Within r²SCAN, RaBrF in P4/nmm (temperature: 300) is found to have a 4-phonon to total scattering rate ratio for heat-carrying modes (phonon BTE, r2SCAN, 300 K) of 16 % and a cutoff MFP giving half of the total lattice thermal conductivity at 300 K by the BTE with the r2SCAN meta-GGA of 13.7 nm.
Within r²SCAN, UNa2O4 in Pbam (temperature: 300) is found to have a 4-phonon to total scattering rate ratio for heat-carrying modes (phonon BTE, r2SCAN, 300 K) of 16 % and a cutoff MFP giving half of the total lattice thermal conductivity at 300 K by the BTE with the r2SCAN meta-GGA of 14.1 nm.
Within r²SCAN+rVV10, Pd3P2S8 in P-3m1 is found to have a 4-phonon to total scattering rate ratio for heat-carrying modes (phonon BTE, r2SCAN, 300 K) of 8 % and a vdW-corrected r2SCAN phonon thermal conductivity κph in the direction of best heat conduction at 300 K of 3.0 W/(m K).
W4LaNa5O16 in I41/a (temperature: 300) was studied in r²SCAN, where its 4-phonon to total scattering rate ratio for heat-carrying modes (phonon BTE, r2SCAN, 300 K) equals 20 % and its cutoff MFP giving half of the total lattice thermal conductivity at 300 K by the BTE with the r2SCAN meta-GGA equals 4.4 nm.
RaPdF6 in R-3 (temperature: 300) was studied in r²SCAN, where its 4-phonon to total scattering rate ratio for heat-carrying modes (phonon BTE, r2SCAN, 300 K) equals 15 % and its cutoff MFP giving half of the total lattice thermal conductivity at 300 K by the BTE with the r2SCAN meta-GGA equals 14.9 nm.
Within r²SCAN+rVV10, ZrNI in R-3m (temperature: 300) is found to have a 4-phonon to total scattering rate ratio for heat-carrying modes (phonon BTE, r2SCAN, 300 K) of 5 % and a cutoff MFP giving half of the total lattice thermal conductivity at 300 K by the BTE with the r2SCAN meta-GGA of 72.4 nm.
SrIBr in Pnma (temperature: 300) was studied in r²SCAN+rVV10, where its 4-phonon to total scattering rate ratio for heat-carrying modes (phonon BTE, r2SCAN, 300 K) equals 12 % and its cutoff MFP giving half of the total lattice thermal conductivity at 300 K by the BTE with the r2SCAN meta-GGA equals 6.5 nm.
spinel Rh2MgO4 (temperature: 300) was studied in r²SCAN, where its 4-phonon to total scattering rate ratio for heat-carrying modes (phonon BTE, r2SCAN, 300 K) equals 3 % and its cutoff MFP giving half of the total lattice thermal conductivity at 300 K by the BTE with the r2SCAN meta-GGA equals 206.0 nm.